Compound & Space group & Case & Theory & Bulk modulus [GPa] \\
\hline
TiVN$_{2}$ & I4$_{1}$/amd & - & r2SCAN meta-GGA & 278 \\
ZrP$_{2}$ (zirconium diphosphide) & Pnma & - & r2SCAN meta-GGA & 131 \\
Cs$_{2}$MgGeF$_{6}$ & Fm-3m & - & r2SCAN+rVV10 & 69 \\
InAl$_{3}$Te$_{6}$ & Cm & - & r2SCAN meta-GGA & 17 \\
HfCu & Pm-3m & - & DFT (PBE) & 126 \\
Ca2YFe2N5 & Immm & - & r2SCAN meta-GGA & 140 \\
Cu$_{3}$Fe$_{5}$O$_{12}$ & Im-3 & - & r2SCAN+U & 198 \\
ScB$_{2}$C & Pbam & - & DFT (PBE) & 193 \\
ZrOTe & P2$_{1}$3 & - & r2SCAN+rVV10 & 121 \\
TlC$_{4}$F & P1 & - & r2SCAN+rVV10 & 79 \\
Cu$_{2}$InGaTe$_{4}$ & I-4 & - & r2SCAN meta-GGA & 52 \\
D019 WIr$_{3}$ & - & - & DFT (PBE) & 354 \\
CaAl2Si2-type BaCd$_{2}$As$_{2}$ & P-3m1 & - & r2SCAN+rVV10 & 53 \\
Bi$_{2}$B$_{2}$O$_{3}$Te$_{3}$ & P-1 & - & r2SCAN+rVV10 & 34 \\
KLiIr$_{2}$Te$_{4}$ & P-3m1 & - & r2SCAN meta-GGA & 53 \\
Er$_{2}$Rh$_{3}$Si & R-3m & nonmagnetic calculation & DFT (PBE) & 148 \\